First-principles data

* trigonal Zn5MgS3Te3 in P3m1, No. 156: DFT-PBEsol lowest q = 0 optical phonon frequency ν_opt (minus sign if imaginary) 27.16 cm^-1, orientation-averaged phonon thermal conductivity at 300 K 5.386 W/(m K), lattice thermal conductivity perpendicular to the c axis at 300 K 6.277 W/(m K), average lattice thermal conductivity of the isotopically pure crystal at 300 K 5.559 W/(m K)
* tetragonal ZnCuRu2 in P4mm, No. 99: PET-MAD-S 1.6 (machine-learned potential) lowest q = 0 optical phonon frequency ν_opt (minus sign if imaginary) 132.6 cm^-1
* monoclinic NiCuBa2O4 in C2/m, No. 12, (001)-plane biaxial strain: -1%: DFT (r2SCAN) lowest q = 0 optical phonon frequency ν_opt (minus sign if imaginary) 49.39 cm^-1
* rhombohedral Ga5PAsSb3 in R3m, No. 160, (10-10)-plane biaxial strain: +0.8%: PET-OMAD-S (machine-learned potential) lowest q = 0 optical phonon frequency ν_opt (minus sign if imaginary) 33.66 cm^-1
* MoPd3 in I4/mmm: hybrid DFT (HSE06) lowest q = 0 optical phonon frequency ν_opt (minus sign if imaginary) 140.3 cm^-1
* CrB-type VB in Cmcm, -0.8% uniaxial strain along [010]: DFT-PBEsol lowest q = 0 optical phonon frequency ν_opt (minus sign if imaginary) 290.7 cm^-1
* tetragonal Au2CuLa in I4/mmm, No. 139: hybrid DFT (HSE06) lowest q = 0 optical phonon frequency ν_opt (minus sign if imaginary) 49.29 cm^-1
* hexagonal Mo3W2C5 in P-6m2, No. 187: DFT-PBEsol lowest q = 0 optical phonon frequency ν_opt (minus sign if imaginary) 103.5 cm^-1, basal-plane resistivity due to electron-phonon scattering at 300 K 8.223 micro-ohm cm, phonon-limited resistivity along the c axis at 300 K 11.23 micro-ohm cm, λ_ep 0.170, 300 K electron mean free path 23.38 nm
* trigonal ZnO in P3m1, No. 156: DFT-PBEsol lowest q = 0 optical phonon frequency ν_opt (minus sign if imaginary) 48.18 cm^-1, orientation-averaged phonon thermal conductivity at 300 K 33.65 W/(m K), lattice thermal conductivity perpendicular to the c axis at 300 K 35.73 W/(m K), average lattice thermal conductivity of the isotopically pure crystal at 300 K 36.90 W/(m K) [measured: ZnO (wurtzite, P63mc): thermal conductivity 0.54 W/(cm K) (approximate value), thermal conductivity 60 W/(m K) (in the basal plane)]
* tetragonal SnCdLi2Se4 in I-42m, No. 121: DFT-PBEsol lowest q = 0 optical phonon frequency ν_opt (minus sign if imaginary) 50.91 cm^-1
* TiVGe in I4/mmm: MACE-MPA-0 (machine-learned potential) lowest q = 0 optical phonon frequency ν_opt (minus sign if imaginary) 128.0 cm^-1
* monoclinic Au3PSSe3 in Cm, No. 8: DFT-PBEsol lowest q = 0 optical phonon frequency ν_opt (minus sign if imaginary) 16.30 cm^-1